First-principles data

| formula | system | theory | remark | log10 of the equilibrium site occupancy (fraction of sites) by the intact molecule at 250 °C, neglecting reactions |
|---|---|---|---|---|
| W(110) (clean surface) | bis(ethylbenzene)molybdenum adsorbed on a full inhibitor layer of (dimethylamino)trimethylsilane (bound by SiMe3(NMe2) → SiC5H14N* + ½ H2; 2.0 per nm²), 1.48 nm² slab cell, gas phase at 10 Pa | transition-state theory on optB88-vdW//r2SCAN+rVV10 | not checked against measurements; a structure isn't fully relaxed; with estimated vibrations | -5.8 |
| amorphous Al$_2$O$_3$ with 7.2 OH/nm² | tricarbonyl(trimethylenemethane)ruthenium adsorbed on a full inhibitor layer of bis(dimethylamino)dimethylsilane (bound by SiMe2(NMe2)2 + H* → SiC4H12N* + C2H7N; 1.8 per nm²), less one molecule per cell,, 1.11 nm² slab cell, gas phase at 10 Pa | transition-state theory on HSE06-D3(BJ)//r2SCAN+rVV10 | not checked against measurements; one patch of a glass that a learned potential made; the slab has a lower form; with estimated vibrations | -6.3 |